Calculated properties

Compound, Symmetry, System, Functional, Result
Ti2FeIr2PdAl2, P-4m2, -, DFT (PBEsol), softest optical mode frequency at q = 0 (negative if unstable) 97.77 1/cm
Y-Cu-Zn compound YCu4Zn2, I4/mmm, ε_biax = +1.5% in the (001) plane, SevenNet-0 (machine-learned potential), softest optical mode frequency at q = 0 (negative if unstable) 85.64 1/cm
TiSiP2, Pm, -, HSE06 hybrid DFT, softest optical mode frequency at q = 0 (negative if unstable) 90.85 1/cm
Na2TlBiI4Br2, P1, -, r2SCAN meta-GGA, "softest optical mode frequency at q = 0 (negative if unstable) 28.35 1/cm; orientationally averaged electronic relative permittivity ε_r,∞ 4.321; isotropically averaged refractive index n(λ → ∞) 2.079"